DFT results

Compound  Symmetry  System  Method  Remark  Result
K₂Al₂S₃Te  C2, monoclinic  -  N12-SX  -  computed electronic band gap 4.32 eV
MgNi2Al  P4/mmm  -  DFT (LDA)  -  computed electronic band gap 0.00 eV
neptunyl fluoride (NpO₂F₂)  R3̄m, rhombohedral  +1% [112̄0] uniaxial strain  MACE-MPA-0+D3(BJ) (machine-learned potential)  without LO-TO splitting  highest Γ-point phonon frequency 931 1/cm
ZnAl₂SnN₄  Pm, monoclinic  Pm configuration, 62% heteroatomic pairs  hybrid DFT (HSE06)  -  cell volume per atom 11.9 Å^3/atom
GeSiC  I4̄m2, tetragonal  +1.5% biaxial strain parallel to (001)  GFN1-xTB (tight binding)  -  cell volume per atom 15.3 Å^3/atom
ScInS2  P63/mmc  -1% biaxial strain in the (10-10) plane  r2SCAN+rVV10+SOC  -  cell volume per atom 21.8 Å^3/atom
TlGa3Al3Sb7  R3m  -  DFT-PBEsol  -  E_f -0.05 eV atom⁻¹
D019 Fe₃Ga  -  -1.5% biaxial strain parallel to (0001)  PBEsol+DMFT  -  largest lasting magnetic moment of any d shell in the paramagnetic regime 1.403 μ_B; largest unscreened (instantaneous) d-shell local moment 2.152 μ_B; quasi-particle mass in units of the bare band mass 3.591
Ti₄Mo₃  C2/m, monoclinic  -  EAM (force field)  -  compression modulus 145 GPa
silica (SiO₂)  P2₁2₁2₁, orthorhombic  +0.5% biaxial strain parallel to (001)  Tersoff (force field)  -  elastic strain energy 0.172 meV/atom; ⟨σ∥⟩ (tension positive) 0.367 GPa
YSc₂O₃  P3̄m1, trigonal  -  DFT (r2SCAN)  -  computed electronic band gap 0.00 eV
HgPbF₆  R3̄, rhombohedral  -  DFT-PBEsol  -  E_f -1.71 eV atom⁻¹
cubic Laves phase NbCr₂  -  uniaxial strain ∥ [110]: +2%, transverse dimensions constant  SevenNet-0 (machine-learned potential)  -  elastic strain energy 4.403 meV/atom; axial stress under uniaxial loading (tensile positive) 5.083 GPa
SO₄  C2/c, monoclinic  -  B3LYP  -  largest on-site spin moment 0.458 μ_B
Ca₂Cu₆P₅  I4/mmm, tetragonal  -  DFT-PBEsol  -  cell volume per atom 14.6 Å^3/atom
Zr2Hf2C3N  R-3m  -  SevenNet-l3i5 (machine-learned potential)  -  polycrystalline shear modulus in the Voigt-Reuss-Hill approximation 138.8 GPa; Young's modulus (Voigt–Reuss–Hill average) 347.0 GPa; elastic constant C11 419.1 GPa; elastic constant C12 143.8 GPa; elastic constant C13 140.9 GPa; elastic constant C33 395.6 GPa
LaZnGa2Al4  P4/mmm  -  MACE-MPA-0 (machine-learned potential)  -  polycrystalline shear modulus in the Voigt-Reuss-Hill approximation 37.83 GPa; Young's modulus (Voigt–Reuss–Hill average) 95.99 GPa; elastic constant C11 108.5 GPa; elastic constant C12 37.27 GPa; elastic constant C13 54.62 GPa; elastic constant C33 117.0 GPa
Ba₃SrNi₄O₈  Imm2, orthorhombic  -  DFT (r2SCAN)  -  cell volume per atom 15.3 Å^3/atom
C₆H₁₈Cr₂N₁₂  R3̄, rhombohedral  -  hybrid DFT (HSE06)  doubtful  reciprocal of the direction-averaged inverse hole effective mass 6.223 m_e
Fe₃Au₂  P4/mmm, tetragonal  -  DFT-PBEsol  without LO-TO splitting  highest Γ-point phonon frequency 265 1/cm
La2CoCrO6  R-3  -  PBE+U  -  magnetic moment 0.30 μB per atom
LaGa2  P6/mmm  +1% uniaxial strain along [1-100]  PET-OMat-S (machine-learned potential)  -  lowest Γ-point phonon frequency excluding acoustic modes (imaginary reported as negative) 46.34 1/cm
CoMoIrRh  Pmmm, orthorhombic  -  PET-OMat-S (machine-learned potential)  -  compression modulus 255 GPa
ordered Mg₃Si₀.₅Ge₁.₅  Cm, monoclinic  -  SevenNet-l3i5 (machine-learned potential)  -  E_f -0.10 eV atom⁻¹
KAlS₂  C2, monoclinic  -  DFT-PBEsol  -  computed electronic band gap 3.33 eV
AlSnSb  P3̄m1, trigonal  -  MACE-MPA-0 (machine-learned potential)  without LO-TO splitting  highest Γ-point phonon frequency 326 1/cm
NbRuCu₄  F4̄3m, cubic  -  DFT-PBEsol  -  lowest Γ-point phonon frequency excluding acoustic modes (imaginary reported as negative) 108.5 1/cm
Ir₃Al  I4/mcm, tetragonal  -1% biaxial strain parallel to (001)  DFT (r2SCAN)  -  computed electronic band gap 0.00 eV
Au₃CuIn₂  P3m1, trigonal  -  PET-OMat-S (machine-learned potential)  -  lowest Γ-point phonon frequency excluding acoustic modes (imaginary reported as negative) 32.95 1/cm
Sc2ZrNiCu2Al3  Amm2  +1.5% biaxial strain in the (100) plane  DFT (r2SCAN)  -  first-shell Sc bond distance (max.) 3.029 Å; strain perpendicular to the (100) plane -2.515 %
boron phosphide (BP)  P6₃/mmc, hexagonal  -  rev-vdW-DF2  -  reciprocal of the direction-averaged inverse hole effective mass 0.330 m_e
CsCl-type iron monoaluminide  -  -  DFT-PBEsol  -  magnetic moment 0.34 μB per atom